Computed values

* C4 Nb1 W3 in No. 187: DFT (PBEsol) formation energy -0.24 eV/atom
* Ca2BiBr in R-3m: optB88-vdW formation energy -1.50 eV/atom
* Ir1 Nd1 Si3 in No. 107: SevenNet-0 (machine-learned potential) formation energy -0.83 eV/atom
* In3GaSb4 in I-42m: SCAN (remark: doubtful: it includes the strain energy of another functional's geometry) formation energy -0.17 eV/atom
* O4 Sn1 Zr1 in No. 109: MACE-MPA-0 (machine-learned potential) formation energy -2.60 eV/atom
* Ir3 Ru1 Sc4 in No. 139: DFT (PBEsol) formation energy -0.92 eV/atom
* Hf4 In1 Mg1 Nb4 in No. 65: HSE06 hybrid DFT formation energy -0.07 eV/atom
* Ag1 Ba2 O4 Sc1 in No. 123: r2SCAN meta-GGA formation energy -2.75 eV/atom
* As1 B5 N3 P1 in No. 38: PET-OMAD-S (machine-learned potential) formation energy -0.46 eV/atom
* CaMg2Cu3 in P4/mmm: PET-OMat-S (machine-learned potential) formation energy -0.06 eV/atom
* Bi1 La3 Se3 in No. 12: SevenNet-l3i5+D3(BJ) (machine-learned potential) formation energy -1.65 eV/atom
* Al4 As1 B2 P5 in No. 156: DFT (PBEsol) formation energy -0.23 eV/atom
* ordered GeS<sub>0.5</sub>Se<sub>0.5</sub>Te in No. 156: BEEF-vdW formation energy 0.01 eV/atom
* Hf1 Mo1 N2 in No. 149: PET-OMat-S (machine-learned potential) formation energy -0.96 eV/atom
* ordered Sn<sub>0.25</sub>Ge<sub>0.25</sub>Si<sub>0.5</sub>O<sub>2</sub> in No. 71: DFT (PBEsol) formation energy -2.16 eV/atom
* Pb1 S1 Se1 Sn1 in No. 8: DFT (PBEsol) formation energy -0.48 eV/atom
* Na2 O4 Si1 Sr1 in No. 121: RPA@r²SCAN formation energy -2.73 eV/atom
* In1 Ti5 in No. 189: r2SCAN meta-GGA formation energy -0.09 eV/atom
* S2 Se2 Sn3 Te2 in No. 156: DFT-LDA formation energy -0.26 eV/atom
* Au1 Ga2 Zr1 in No. 123: DFT (PBEsol) formation energy -0.59 eV/atom
* As1 Ru1 Ti1 in No. 189: MS-PBEl formation energy -0.78 eV/atom
* Au6 Sb1 Sn1 in No. 225: r2SCAN meta-GGA formation energy 0.08 eV/atom
* ScPdSi in P63/mmc: DFT-LDA (remark: doubtful: it includes the strain energy of another functional's geometry) formation energy -0.97 eV/atom
* TaV3Mo4 in Pmmm: r²SCAN+SOC formation energy -0.12 eV/atom
* Ba2SrZr3O9 in P63/mmc: MACE-MPA-0 (machine-learned potential) formation energy -3.31 eV/atom
* ordered Mg<sub>0.25</sub>Hg<sub>0.25</sub>Zn<sub>0.5</sub>Te<sub>0.75</sub>Se<sub>0.25</sub> in No. 8: r2SCAN meta-GGA formation energy -0.64 eV/atom
* Ge2Nb4GaSiSb4 in I-42m: optB88-vdW (remark: doubtful: it includes the strain energy of another functional's geometry) formation energy -0.23 eV/atom
* ZnBiS2Cl in C2/m: SevenNet-l3i5 (machine-learned potential) formation energy -0.64 eV/atom
* ordered ScTe<sub>0.5</sub>Se<sub>0.5</sub> in No. 187: DFT (PBEsol) formation energy -1.43 eV/atom
* ordered LiGa<sub>0.5</sub>Al<sub>0.5</sub>O<sub>2</sub> in No. 82: DFT-LDA formation energy -2.69 eV/atom
* SrSb2O4 in C2/m: optB88-vdW (remark: doubtful: it includes the strain energy of another functional's geometry) formation energy -2.11 eV/atom
* Au3 In2 Sn1 in No. 155: r²SCAN+SOC formation energy -0.09 eV/atom